Relaxed structures from a DFT study of Co(iPr-dad)2 adsorbed on Co/Si-terminated CoSi(100) precovered with 1.9 N(CH3)2 per nm²

They can include metastable forms and reference structures, such as a clean host or a free molecule. Learned potentials proposed many of the starting structures, and made any amorphous part.

A slab (C22Co65H50N7Si64), relaxed in rev-vdW-DF2 with the first 64 atoms held:
208
Lattice="12.4992 0 0 0 12.4992 0 0 0 32.5" pbc="T T F"
Co 0 2.219 6
Co 6.25 2.219 6
Co 3.125 5.344 6
Co 9.374 5.344 6
Co 0 8.469 6
Co 6.25 8.469 6
Co 3.125 11.594 6
Co 9.374 11.594 6
Si 0.983 0 6.055
Si 7.232 0 6.055
Si 4.107 3.125 6.055
Si 10.357 3.125 6.055
Si 0.983 6.25 6.055
Si 7.232 6.25 6.055
Si 4.107 9.374 6.055
Si 10.357 9.374 6.055
Si 4.687 0.58 6.874
Si 10.937 0.58 6.874
Co 2.468 1.562 6.929
Co 8.718 1.562 6.929
Si 1.562 3.704 6.874
Si 7.812 3.704 6.874
Co 5.593 4.687 6.929
Co 11.842 4.687 6.929
Si 4.687 6.829 6.874
Si 10.937 6.829 6.874
Co 2.468 7.812 6.929
Co 8.718 7.812 6.929
Si 1.562 9.954 6.874
Si 7.812 9.954 6.874
Co 5.593 10.937 6.929
Co 11.842 10.937 6.929
Co 4.687 2.468 8.21
Co 10.937 2.468 8.21
Co 1.562 5.593 8.21
Co 7.812 5.593 8.21
Co 4.687 8.718 8.21
Co 10.937 8.718 8.21
Co 1.562 11.842 8.21
Co 7.812 11.842 8.21
Si 0.58 1.562 8.264
Si 6.829 1.562 8.264
Si 3.704 4.687 8.264
Si 9.954 4.687 8.264
Si 0.58 7.812 8.264
Si 6.829 7.812 8.264
Si 3.704 10.937 8.264
Si 9.954 10.937 8.264
Co 5.344 0 9.139
Co 11.594 0 9.139
Si 3.125 0.983 9.084
Si 9.374 0.983 9.084
Co 2.219 3.125 9.139
Co 8.469 3.125 9.139
Si 0 4.107 9.084
Si 6.25 4.107 9.084
Co 5.344 6.25 9.139
Co 11.594 6.25 9.139
Si 3.125 7.232 9.084
Si 9.374 7.232 9.084
Co 2.219 9.374 9.139
Co 8.469 9.374 9.139
Si 0 10.357 9.084
Si 6.25 10.357 9.084
Co 0.008 2.232 10.421
Co 6.264 2.219 10.419
Co 3.146 5.345 10.428
Co 9.39 5.347 10.424
Co 0.014 8.458 10.427
Co 6.259 8.465 10.435
Co 3.139 11.588 10.421
Co 9.386 11.589 10.415
Si 0.993 0.004 10.477
Si 4.107 3.118 10.49
Si 10.355 3.137 10.488
Si 0.992 6.25 10.491
Si 7.23 6.247 10.496
Si 4.11 9.348 10.514
Si 10.359 9.369 10.481
Si 7.226 12.49 10.489
Si 4.71 0.56 11.3
Si 10.93 0.575 11.284
Co 2.489 1.544 11.34
Co 8.725 1.531 11.309
Si 1.584 3.691 11.316
Si 7.825 3.692 11.297
Co 5.609 4.657 11.315
Co 11.842 4.695 11.334
Si 4.689 6.814 11.333
Si 10.954 6.82 11.329
Co 8.733 7.78 11.313
Si 1.565 9.949 11.282
Si 7.823 9.928 11.302
Co 11.857 10.92 11.283
Co 2.494 7.769 11.354
Co 5.618 10.888 11.35
Co 4.705 2.47 12.599
Co 10.969 2.495 12.596
Co 1.601 5.584 12.588
Co 7.882 5.606 12.609
Co 10.976 8.742 12.592
Co 7.847 11.83 12.583
Co 1.609 11.898 12.599
Si 0.579 1.568 12.722
Co 4.719 8.714 12.658
Si 3.708 10.922 12.749
Si 6.834 1.525 12.835
Si 3.709 4.673 12.829
Si 0.597 7.763 12.806
Si 9.98 10.928 12.82
Si 9.993 4.67 12.851
Si 6.854 7.802 12.86
Co 8.462 3.06 13.405
Si 6.35 4.035 13.434
Co 5.376 6.164 13.42
Co 8.487 9.32 13.418
Co 2.185 9.357 13.361
Si 0.095 10.335 13.405
Co 5.324 12.442 13.443
Co 11.587 12.46 13.378
Si 9.472 0.926 13.45
Co 2.157 3.078 13.533
Si 0.08 4.064 13.473
Si 9.459 7.203 13.472
Si 3.234 0.892 13.572
Co 11.583 6.174 13.589
Si 6.369 10.29 13.603
Si 3.236 7.175 13.708
N 2.564 1.703 15.094
N 5.759 11.244 15.088
H 0.662 0.754 15.226
H 3.92 10.234 15.296
N 2.83 6.944 15.424
H 7.664 12.121 15.394
H 4.465 2.547 15.469
H 3.167 4.875 15.483
H 5.775 6.435 15.538
H 0.274 5.856 15.648
H 12.426 8.43 15.555
H 9.567 10.025 15.598
H 9.232 3.486 15.657
C 11.775 6.317 15.713
H 2.24 8.953 15.686
H 11.704 3.875 15.79
C 1.456 1.145 15.881
C 4.67 10.734 15.921
C 3.597 2.179 16.03
H 7.889 5.189 15.954
C 11.765 7.715 16.046
C 6.744 11.911 15.955
H 7.098 7.513 16.07
H 12.121 10.549 16.051
C 2.982 5.714 16.167
H 6.332 0.368 16.322
H 5.802 3.993 16.253
C 2.546 8.071 16.287
N 10.795 5.632 16.447
C 6.441 6.693 16.397
H 1.813 0.313 16.518
H 1.03 1.931 16.527
H 4.184 11.563 16.466
H 10.089 2.267 16.629
C 9.802 3.329 16.594
C 11.051 4.198 16.632
H 3.925 1.359 16.698
H 3.192 2.989 16.659
H 2.062 5.487 16.744
H 5.057 10.006 16.659
C 9.465 10.031 16.7
C 7.259 5.468 16.814
H 6.981 11.272 16.824
H 3.818 5.764 16.892
H 3.421 8.361 16.903
H 1.714 7.834 16.977
N 10.908 8.068 16.975
H 8.588 9.425 16.971
H 9.296 11.071 17.02
C 11.937 10.371 17.123
C 6.359 4.281 17.156
H 5.8 7.047 17.221
H 9.149 3.551 17.449
C 10.723 9.476 17.363
H 6.944 3.412 17.489
Co 9.81 6.672 17.594
H 0.351 9.946 17.569
H 11.755 11.355 17.583
C 11.82 3.964 17.94
H 5.62 4.526 17.935
N 8.182 5.837 17.898
H 12.108 2.905 18.034
H 0.232 4.58 17.98
H 10.53 9.456 18.446
H 11.182 4.229 18.796
C 7.725 5.917 19.159
N 9.677 7.092 19.401
H 6.741 5.549 19.455
H 11.515 8.027 19.518
C 8.609 6.562 20.024
C 10.769 7.636 20.227
H 11.821 5.74 20.408
H 9.754 9.55 20.521
C 11.454 6.545 21.057
H 8.475 6.614 21.106
C 10.287 8.792 21.113
H 12.309 6.966 21.606
H 11.144 9.272 21.606
H 10.759 6.11 21.791
H 9.604 8.436 21.899

A slab (C22Co65H50N7Si64, net moment 0.1 μB), relaxed in rev-vdW-DF2 with the first 64 atoms held:
208
Lattice="12.4992 0 0 0 12.4992 0 0 0 32.5" pbc="T T F"
Co 0 2.219 6
Co 6.25 2.219 6
Co 3.125 5.344 6
Co 9.374 5.344 6
Co 0 8.469 6
Co 6.25 8.469 6
Co 3.125 11.594 6
Co 9.374 11.594 6
Si 0.983 0 6.055
Si 7.232 0 6.055
Si 4.107 3.125 6.055
Si 10.357 3.125 6.055
Si 0.983 6.25 6.055
Si 7.232 6.25 6.055
Si 4.107 9.374 6.055
Si 10.357 9.374 6.055
Si 4.687 0.58 6.874
Si 10.937 0.58 6.874
Co 2.468 1.562 6.929
Co 8.718 1.562 6.929
Si 1.562 3.704 6.874
Si 7.812 3.704 6.874
Co 5.593 4.687 6.929
Co 11.842 4.687 6.929
Si 4.687 6.829 6.874
Si 10.937 6.829 6.874
Co 2.468 7.812 6.929
Co 8.718 7.812 6.929
Si 1.562 9.954 6.874
Si 7.812 9.954 6.874
Co 5.593 10.937 6.929
Co 11.842 10.937 6.929
Co 4.687 2.468 8.21
Co 10.937 2.468 8.21
Co 1.562 5.593 8.21
Co 7.812 5.593 8.21
Co 4.687 8.718 8.21
Co 10.937 8.718 8.21
Co 1.562 11.842 8.21
Co 7.812 11.842 8.21
Si 0.58 1.562 8.264
Si 6.829 1.562 8.264
Si 3.704 4.687 8.264
Si 9.954 4.687 8.264
Si 0.58 7.812 8.264
Si 6.829 7.812 8.264
Si 3.704 10.937 8.264
Si 9.954 10.937 8.264
Co 5.344 0 9.139
Co 11.594 0 9.139
Si 3.125 0.983 9.084
Si 9.374 0.983 9.084
Co 2.219 3.125 9.139
Co 8.469 3.125 9.139
Si 0 4.107 9.084
Si 6.25 4.107 9.084
Co 5.344 6.25 9.139
Co 11.594 6.25 9.139
Si 3.125 7.232 9.084
Si 9.374 7.232 9.084
Co 2.219 9.374 9.139
Co 8.469 9.374 9.139
Si 0 10.357 9.084
Si 6.25 10.357 9.084
Co 0.018 2.224 10.419
Co 6.259 2.222 10.418
Co 3.137 5.349 10.427
Co 9.401 5.353 10.43
Co 0.008 8.464 10.435
Co 6.259 8.457 10.421
Co 3.136 11.588 10.413
Co 9.384 11.588 10.424
Si 7.241 0.001 10.481
Si 4.108 3.131 10.48
Si 10.358 3.124 10.487
Si 7.241 6.249 10.483
Si 0.989 6.251 10.51
Si 10.357 9.349 10.509
Si 4.103 9.357 10.488
Si 0.977 12.49 10.482
Si 4.686 0.571 11.282
Si 10.957 0.563 11.295
Co 2.476 1.537 11.306
Co 8.739 1.543 11.341
Si 1.583 3.705 11.298
Si 7.837 3.685 11.309
Co 5.6 4.675 11.31
Co 11.863 4.67 11.316
Si 4.687 6.803 11.334
Si 10.951 6.818 11.337
Co 2.476 7.78 11.348
Si 1.577 9.921 11.312
Si 7.806 9.954 11.287
Co 5.6 10.913 11.279
Co 11.862 10.889 11.343
Co 8.745 7.77 11.369
Co 4.721 2.494 12.593
Co 10.957 2.478 12.589
Co 1.653 5.617 12.65
Co 7.854 5.579 12.571
Co 4.709 8.706 12.598
Co 1.593 11.835 12.57
Co 7.847 11.91 12.611
Si 6.829 1.561 12.738
Co 10.972 8.723 12.651
Si 0.581 1.521 12.809
Si 3.739 4.665 12.844
Si 9.96 4.678 12.842
Si 6.824 7.757 12.763
Si 3.727 10.908 12.809
Si 9.944 10.922 12.752
Si 0.605 7.794 12.863
Si 3.225 0.907 13.42
Co 2.207 3.044 13.412
Si 0.099 4.027 13.406
Co 8.409 9.367 13.362
Si 6.311 10.339 13.411
Co 11.581 12.44 13.427
Co 5.324 12.455 13.383
Co 8.422 3.077 13.527
Si 6.349 4.05 13.454
Co 5.363 6.119 13.52
Co 11.625 6.158 13.451
Co 2.23 9.308 13.453
Si 9.5 0.899 13.571
Si 0.103 10.295 13.576
Si 3.241 7.179 13.692
Si 9.501 7.188 13.664
N 8.88 1.745 15.098
N 12.035 11.252 15.081
H 6.993 0.784 15.291
H 4.795 8.835 15.289
H 2.141 9.195 15.254
H 10.224 10.205 15.324
H 10.778 2.639 15.419
H 2.294 2.743 15.447
H 11.568 6.425 15.376
N 9.01 7.15 15.381
H 8.52 9.218 15.352
H 1.435 12.146 15.355
C 4.916 6.309 15.481
H 0.814 5.948 15.604
H 5.853 6.836 15.711
N 3.689 7.117 15.745
H 7.141 8.15 15.74
H 9.489 5.15 15.77
C 7.796 1.196 15.921
C 8.233 8.266 15.87
H 3.252 10.511 15.871
C 10.919 10.812 15.918
C 0.533 11.911 15.936
H 4.774 2.187 16.02
C 9.921 2.273 16
H 5.623 4.277 15.966
H 7.769 5.524 16.011
C 2.91 9.481 16.04
C 4.814 5.007 16.086
C 8.797 5.926 16.127
C 12.389 6.239 16.127
C 4.085 8.522 16.084
H 0.271 8.341 16.226
H 0.115 0.355 16.329
H 10.374 11.684 16.322
C 2.11 2.9 16.538
H 8.173 0.382 16.571
H 7.379 1.992 16.56
H 9.506 3.099 16.602
H 1.303 3.636 16.649
H 10.268 1.484 16.696
N 3.722 4.723 16.746
H 12.06 5.403 16.766
H 11.287 10.208 16.764
H 0.802 11.264 16.793
H 1.782 1.932 16.948
C 0.086 7.516 16.946
H 8.423 8.451 16.949
H 2.322 9.441 16.971
C 4.514 2.354 17.078
H 10.492 7.904 17.051
C 3.389 3.373 17.224
H 8.983 6.093 17.206
Co 2.699 6.228 17.204
C 4.8 8.654 17.429
H 4.187 1.389 17.494
H 5.633 7.943 17.516
H 5.218 9.671 17.513
H 5.419 2.667 17.622
N 1.29 7.321 17.76
C 11.331 7.824 17.753
H 3.143 3.485 18.294
H 4.108 8.489 18.266
H 11.402 8.765 18.318
H 11.123 7.009 18.464
H 4.619 4.79 18.938
N 3.009 6.098 19.026
C 1.299 7.627 19.062
H 5.628 6.986 19.453
H 0.531 8.234 19.541
C 4.135 5.412 19.702
C 2.334 7.005 19.759
C 5.205 6.362 20.25
H 2.799 3.843 20.433
H 6.022 5.776 20.697
C 3.601 4.494 20.81
H 2.58 7.215 20.8
H 4.803 7.024 21.031
H 4.412 3.862 21.2
H 3.194 5.08 21.648

A slab (C22Co65H50N7Si64), relaxed in rev-vdW-DF2 with the first 64 atoms held:
208
Lattice="12.4992 0 0 0 12.4992 0 0 0 32.5" pbc="T T F"
Co 0 2.219 6
Co 6.25 2.219 6
Co 3.125 5.344 6
Co 9.374 5.344 6
Co 0 8.469 6
Co 6.25 8.469 6
Co 3.125 11.594 6
Co 9.374 11.594 6
Si 0.983 0 6.055
Si 7.232 0 6.055
Si 4.107 3.125 6.055
Si 10.357 3.125 6.055
Si 0.983 6.25 6.055
Si 7.232 6.25 6.055
Si 4.107 9.374 6.055
Si 10.357 9.374 6.055
Si 4.687 0.58 6.874
Si 10.937 0.58 6.874
Co 2.468 1.562 6.929
Co 8.718 1.562 6.929
Si 1.562 3.704 6.874
Si 7.812 3.704 6.874
Co 5.593 4.687 6.929
Co 11.842 4.687 6.929
Si 4.687 6.829 6.874
Si 10.937 6.829 6.874
Co 2.468 7.812 6.929
Co 8.718 7.812 6.929
Si 1.562 9.954 6.874
Si 7.812 9.954 6.874
Co 5.593 10.937 6.929
Co 11.842 10.937 6.929
Co 4.687 2.468 8.21
Co 10.937 2.468 8.21
Co 1.562 5.593 8.21
Co 7.812 5.593 8.21
Co 4.687 8.718 8.21
Co 10.937 8.718 8.21
Co 1.562 11.842 8.21
Co 7.812 11.842 8.21
Si 0.58 1.562 8.264
Si 6.829 1.562 8.264
Si 3.704 4.687 8.264
Si 9.954 4.687 8.264
Si 0.58 7.812 8.264
Si 6.829 7.812 8.264
Si 3.704 10.937 8.264
Si 9.954 10.937 8.264
Co 5.344 0 9.139
Co 11.594 0 9.139
Si 3.125 0.983 9.084
Si 9.374 0.983 9.084
Co 2.219 3.125 9.139
Co 8.469 3.125 9.139
Si 0 4.107 9.084
Si 6.25 4.107 9.084
Co 5.344 6.25 9.139
Co 11.594 6.25 9.139
Si 3.125 7.232 9.084
Si 9.374 7.232 9.084
Co 2.219 9.374 9.139
Co 8.469 9.374 9.139
Si 0 10.357 9.084
Si 6.25 10.357 9.084
Co 0.018 2.224 10.419
Co 6.259 2.222 10.417
Co 3.136 5.349 10.427
Co 9.401 5.353 10.43
Co 0.008 8.464 10.435
Co 6.259 8.457 10.421
Co 3.136 11.588 10.413
Co 9.384 11.588 10.424
Si 7.241 0.001 10.481
Si 4.108 3.131 10.48
Si 10.358 3.124 10.487
Si 7.241 6.249 10.483
Si 0.989 6.251 10.51
Si 10.357 9.349 10.51
Si 4.103 9.357 10.488
Si 0.977 12.49 10.481
Si 4.686 0.571 11.282
Si 10.956 0.563 11.294
Co 2.476 1.537 11.306
Co 8.739 1.543 11.34
Si 1.583 3.705 11.298
Si 7.837 3.685 11.309
Co 5.599 4.675 11.31
Co 11.863 4.67 11.316
Si 4.686 6.803 11.334
Si 10.951 6.818 11.337
Co 2.475 7.78 11.348
Si 1.576 9.921 11.312
Si 7.806 9.955 11.287
Co 5.6 10.913 11.279
Co 11.862 10.889 11.343
Co 8.744 7.77 11.369
Co 4.721 2.494 12.593
Co 10.957 2.478 12.589
Co 1.653 5.617 12.649
Co 7.854 5.58 12.57
Co 4.708 8.706 12.599
Co 1.592 11.835 12.57
Co 7.847 11.91 12.611
Si 6.828 1.561 12.738
Co 10.972 8.723 12.652
Si 0.581 1.521 12.809
Si 3.739 4.665 12.844
Si 9.959 4.678 12.842
Si 6.823 7.757 12.763
Si 3.726 10.908 12.81
Si 9.944 10.922 12.752
Si 0.605 7.793 12.863
Si 3.225 0.907 13.42
Co 2.207 3.043 13.411
Si 0.099 4.027 13.405
Co 8.408 9.367 13.362
Si 6.311 10.339 13.411
Co 11.58 12.441 13.426
Co 5.324 12.455 13.383
Co 8.422 3.076 13.525
Si 6.35 4.05 13.455
Co 5.363 6.119 13.521
Co 11.624 6.157 13.451
Co 2.229 9.309 13.453
Si 9.499 0.899 13.571
Si 0.102 10.296 13.576
Si 3.241 7.179 13.692
Si 9.498 7.188 13.663
N 8.88 1.745 15.099
N 12.034 11.254 15.08
H 6.993 0.784 15.291
H 4.792 8.836 15.294
H 2.138 9.197 15.254
H 10.223 10.208 15.325
H 10.778 2.639 15.42
H 2.288 2.745 15.445
H 11.558 6.419 15.37
N 9.006 7.15 15.38
H 8.518 9.219 15.352
H 1.435 12.146 15.355
C 4.911 6.309 15.483
H 0.807 5.944 15.598
H 5.848 6.836 15.712
N 3.685 7.117 15.746
H 7.137 8.151 15.736
H 9.481 5.148 15.768
C 7.796 1.196 15.922
C 8.228 8.266 15.868
H 3.249 10.511 15.875
C 10.917 10.815 15.918
C 0.532 11.913 15.935
H 4.769 2.189 16.017
C 9.921 2.273 16
H 5.618 4.277 15.967
H 7.762 5.524 16.007
C 2.906 9.481 16.042
C 4.809 5.007 16.087
C 8.79 5.925 16.124
C 12.381 6.235 16.12
C 4.08 8.522 16.087
H 0.264 8.337 16.216
H 0.114 0.358 16.327
H 10.373 11.687 16.321
C 2.104 2.901 16.536
H 8.172 0.383 16.572
H 7.379 1.992 16.56
H 9.506 3.1 16.602
H 1.297 3.637 16.648
H 10.268 1.485 16.697
N 3.717 4.724 16.746
H 12.053 5.4 16.76
H 11.285 10.211 16.764
H 0.8 11.267 16.794
H 1.775 1.933 16.945
C 0.077 7.514 16.936
H 8.416 8.45 16.948
H 10.484 7.904 17.037
H 2.316 9.44 16.971
C 4.508 2.354 17.075
C 3.384 3.373 17.223
H 8.976 6.092 17.204
Co 2.691 6.228 17.202
C 4.793 8.652 17.433
H 4.18 1.388 17.489
H 5.625 7.939 17.521
H 5.212 9.668 17.52
H 5.412 2.666 17.621
C 11.32 7.823 17.741
N 1.28 7.319 17.753
H 3.138 3.483 18.292
H 4.099 8.486 18.269
H 11.391 8.763 18.306
H 11.11 7.008 18.451
H 4.604 4.789 18.944
N 2.993 6.095 19.024
C 1.283 7.623 19.056
H 5.604 6.988 19.473
H 0.512 8.229 19.533
C 4.115 5.408 19.707
C 2.314 7 19.756
C 5.179 6.359 20.264
H 2.776 3.836 20.423
H 5.996 5.773 20.712
C 3.574 4.487 20.808
H 2.555 7.208 20.799
H 4.772 7.016 21.047
H 4.382 3.854 21.203
H 3.159 5.07 21.644

A slab (C22Co65H50N7Si64, net moment 1.1 μB), relaxed in rev-vdW-DF2 with the first 64 atoms held:
208
Lattice="12.4992 0 0 0 12.4992 0 0 0 32.5" pbc="T T F"
Co 0 2.219 6
Co 6.25 2.219 6
Co 3.125 5.344 6
Co 9.374 5.344 6
Co 0 8.469 6
Co 6.25 8.469 6
Co 3.125 11.594 6
Co 9.374 11.594 6
Si 0.983 0 6.055
Si 7.232 0 6.055
Si 4.107 3.125 6.055
Si 10.357 3.125 6.055
Si 0.983 6.25 6.055
Si 7.232 6.25 6.055
Si 4.107 9.374 6.055
Si 10.357 9.374 6.055
Si 4.687 0.58 6.874
Si 10.937 0.58 6.874
Co 2.468 1.562 6.929
Co 8.718 1.562 6.929
Si 1.562 3.704 6.874
Si 7.812 3.704 6.874
Co 5.593 4.687 6.929
Co 11.842 4.687 6.929
Si 4.687 6.829 6.874
Si 10.937 6.829 6.874
Co 2.468 7.812 6.929
Co 8.718 7.812 6.929
Si 1.562 9.954 6.874
Si 7.812 9.954 6.874
Co 5.593 10.937 6.929
Co 11.842 10.937 6.929
Co 4.687 2.468 8.21
Co 10.937 2.468 8.21
Co 1.562 5.593 8.21
Co 7.812 5.593 8.21
Co 4.687 8.718 8.21
Co 10.937 8.718 8.21
Co 1.562 11.842 8.21
Co 7.812 11.842 8.21
Si 0.58 1.562 8.264
Si 6.829 1.562 8.264
Si 3.704 4.687 8.264
Si 9.954 4.687 8.264
Si 0.58 7.812 8.264
Si 6.829 7.812 8.264
Si 3.704 10.937 8.264
Si 9.954 10.937 8.264
Co 5.344 0 9.139
Co 11.594 0 9.139
Si 3.125 0.983 9.084
Si 9.374 0.983 9.084
Co 2.219 3.125 9.139
Co 8.469 3.125 9.139
Si 0 4.107 9.084
Si 6.25 4.107 9.084
Co 5.344 6.25 9.139
Co 11.594 6.25 9.139
Si 3.125 7.232 9.084
Si 9.374 7.232 9.084
Co 2.219 9.374 9.139
Co 8.469 9.374 9.139
Si 0 10.357 9.084
Si 6.25 10.357 9.084
Co 0.01 2.215 10.429
Co 6.261 2.219 10.416
Co 3.134 5.338 10.423
Co 9.392 5.349 10.425
Co 0.018 8.468 10.437
Co 6.263 8.466 10.416
Co 3.136 11.592 10.417
Co 9.384 11.591 10.42
Si 4.109 3.123 10.503
Si 10.358 3.123 10.487
Si 0.982 6.248 10.492
Si 7.238 6.241 10.475
Si 4.108 9.375 10.501
Si 10.369 9.374 10.486
Si 0.976 12.492 10.496
Si 7.233 12.493 10.474
Si 4.686 0.579 11.294
Si 10.938 0.562 11.319
Co 2.489 1.533 11.312
Co 8.729 1.553 11.312
Si 1.571 3.691 11.299
Si 7.816 3.682 11.332
Co 5.599 4.662 11.306
Co 11.844 4.667 11.328
Si 4.689 6.825 11.289
Si 10.946 6.826 11.326
Co 2.496 7.781 11.306
Co 8.736 7.81 11.31
Si 1.58 9.938 11.3
Si 7.804 9.933 11.328
Co 5.593 10.913 11.304
Co 11.858 10.909 11.36
Co 4.769 2.518 12.641
Co 10.949 2.475 12.612
Co 1.606 5.605 12.603
Co 7.836 5.589 12.576
Co 4.764 8.752 12.631
Co 10.976 8.758 12.624
Co 1.595 11.841 12.597
Co 7.819 11.84 12.576
Si 9.923 10.916 12.749
Si 0.579 1.518 12.821
Si 6.87 1.529 12.756
Si 9.951 4.648 12.838
Si 0.601 7.79 12.847
Si 6.876 7.784 12.758
Si 3.73 4.68 12.861
Si 3.733 10.933 12.878
Co 2.201 3.059 13.407
Si 0.09 4.036 13.445
Co 5.346 6.221 13.384
Co 2.236 9.308 13.398
Co 5.337 12.473 13.393
Si 3.233 0.947 13.456
Si 9.42 0.934 13.515
Co 8.456 3.019 13.531
Co 11.577 6.173 13.456
Si 3.226 7.186 13.468
Si 9.434 7.194 13.467
Co 8.453 9.286 13.531
Co 11.513 12.464 13.513
Si 6.309 4.11 13.585
Si 0.136 10.27 13.571
Si 6.289 10.342 13.572
N 7.254 3.524 15.101
N 7.209 9.784 15.106
N 12.011 11.172 15.064
H 6.231 1.673 15.341
H 11.431 6.454 15.283
H 6.302 7.87 15.323
H 10.224 10.061 15.326
H 1.384 12.136 15.344
H 8.132 5.432 15.364
H 8.028 11.716 15.431
H 4.364 5.294 15.939
H 0.566 5.884 15.904
C 6.739 8.667 15.943
C 10.968 10.605 15.926
C 0.486 11.876 15.919
C 6.738 2.437 15.95
C 7.829 4.567 15.969
C 7.606 10.883 16.008
C 12.178 6.485 16.13
H 3.318 3.298 16.241
H 12.475 7.539 16.237
H 4.072 7.851 16.164
H 0.029 0.304 16.304
H 0.841 3.285 16.351
H 7.573 1.962 16.493
H 8.714 4.169 16.495
H 7.588 8.245 16.507
H 3.778 9.893 16.528
H 10.47 11.416 16.484
C 3.607 5.751 16.59
H 6.725 11.245 16.572
H 6.015 2.836 16.684
H 7.086 4.897 16.721
H 9.62 6.999 16.732
C 3.449 7.144 16.709
H 5.98 9.018 16.663
H 1.468 9.135 16.709
H 11.414 9.898 16.652
H 8.354 10.52 16.731
H 0.771 11.244 16.777
H 11.057 4.955 17.126
H 1.498 1.845 17.169
C 1.429 2.942 17.217
C 2.828 3.551 17.205
N 2.748 5.011 17.293
C 11.427 5.976 17.356
C 3.299 9.91 17.519
C 10.224 6.883 17.646
N 2.484 7.535 17.559
C 2.103 8.954 17.604
H 2.966 10.943 17.696
H 10.571 7.881 17.956
H 0.898 3.226 18.139
H 3.825 1.908 18.225
H 4.048 9.654 18.287
C 3.67 2.991 18.355
H 4.654 3.481 18.403
H 9.571 6.483 18.435
N 12.352 5.873 18.492
Co 1.735 6.079 18.483
H 0.879 10.25 18.849
H 0.433 8.52 18.933
C 1.276 9.223 18.858
H 3.154 3.156 19.312
C 11.878 5.566 19.71
H 1.897 9.102 19.759
H 10.81 5.444 19.905
N 1.617 5.546 20.265
H 3.633 5.258 20.564
C 0.353 5.391 20.697
C 2.743 5.401 21.199
H 3.069 7.548 21.317
H 2.395 3.274 21.549
H 0.11 5.143 21.731
C 2.94 6.695 21.997
C 2.617 4.186 22.122
H 3.829 6.621 22.641
H 2.065 6.891 22.636
H 3.56 4.032 22.666
H 1.823 4.322 22.871
